Crystal	Symmetry	System	Method	Remark	Result
amorphous ternary oxide containing gallium and zinc in a mole ratio of 5 to 1	-	O atom (bonded to 4 Ga; 3.63 Å from the defect) at interstitial H (charge -1; as H on metal; nearest metals Ga at 1.6 Å, Ga at 2.5 Å, Ga at 2.8 Å, Ga at 3.0 Å and Ga at 3.3 Å)	HSE06 on r²SCAN geometries	such values missed their lab check; a learned potential made the glass; usually not the lowest form at this charge	¹⁷O quadrupolar coupling constant C_Q 2.40 MHz
(101) surface of α-cristobalite SiO2 with a single-silanol density of 4.9 nm⁻²	-	Sn atom (in C6H20HfN3O3Sn; bonded to 3 O and N, and to 2 O of the surface) of the adsorbed product of the step Sn-O-H* + Hf(NMe2)4 → Sn-O-Hf(NMe2)3* + HNMe2 (earlier: SnCl4 binds at O-H and loses Cl as HCl, then H2O replaces the grafted group's Cl with OH, releasing HCl (three times)), areal coverage of 0.61 per square nanometer	r²SCAN ΔSCF on r²SCAN+rVV10 geometries	its lab check passed, but had no case like this; its calibration, in a metal, may not carry over; the product may have lower forms; less sure, as electrons probably drifted into a level that the hole pulls down	Sn 3d5/2 binding energy (referenced to the vacuum level of the adsorbate-free surface, calibrated to one measured line) 492.85 eV
wurtzite GaN	P63mc	Ge on Ga's site next to O on N's site, charge 0, atom: O with 3 Ga at 1.88 to 1.89 Å, part of the defect	r²SCAN ΔSCF	such values missed their lab check	O 1s BE shift referenced to the oxygen-on-nitrogen defect with charge +1 -1.96 eV; O 1s BE shift due to initial-state effects, relative to the O-on-N defect at q = +1 -2.12 eV; core-hole screening contribution to the O 1s binding-energy shift with respect to substitutional O_N with charge +1 0.16 eV
amorphous InGaZnO4 quenched at 270 K/ps	-	O atom (bonded to 1 In, 1 Ga and 1 Zn at 1.87 to 2.14 Å), quenched structure 7, no defects	r2SCAN	such values missed their lab check; a learned potential made the glass	¹⁷O quadrupolar coupling constant C_Q 3.30 MHz; EFG asymmetry parameter η 0.48
gaseous PdOCl	-	name: chlorooxopalladium	ωB97X-D3(BJ)	-	vibrational wavenumber in the harmonic approximation (mode 1 out of 4, lowest first) 113 cm⁻¹; vibrational wavenumber in the harmonic approximation (mode 2 out of 4, lowest first) 114 cm⁻¹; vibrational wavenumber in the harmonic approximation (mode 3 out of 4, lowest first) 386 cm⁻¹; vibrational wavenumber in the harmonic approximation (mode 4 out of 4, lowest first) 741 cm⁻¹
Ti(NH)F adsorbed on N/Ti-terminated TiN(100)	-	-	rev-vdW-DF2	-	d_min(Ti–N), adsorbate Ti to surface N 1.88 Å; nearest-neighbor distance from adsorbate Ti to surface Ti 2.83 Å; d_min(F–Ti), adsorbate F to surface Ti 2.20 Å; d_min(N–Ti), adsorbate N to surface Ti 2.07 Å; titanium–fluorine bond length in the adsorbate 1.94 Å; titanium–nitrogen bond length in the adsorbate 1.85 Å
bare rutile TiO2(110)	-	reaction SiMe3(NMe2) → SiMe3* + NMe2* (dissociative adsorption), in-plane supercell area 1.15 nm²	RPBE//r²SCAN+rVV10	not checked against measurements; sensitive to the slab's thickness	binding energy before reaction (negative if bound) 0.81 eV; energy of the product relative to the separated reactants -0.12 eV
amorphous HfO2 film surface with an areal OH density of 6.7/nm²	-	reaction APTES → Si(OEt)2(C3H8N)* + OEt* (with further changes of bonds; APTES = (3-aminopropyl)triethoxysilane), in-plane cell area 1.19 nm²	r²SCAN+rVV10	one patch of a glass that a learned potential made; other bonds change too	d(Si–O) of the new bond in the product 1.62 Å; d(O–Hf) of the new bond in the product 2.28 Å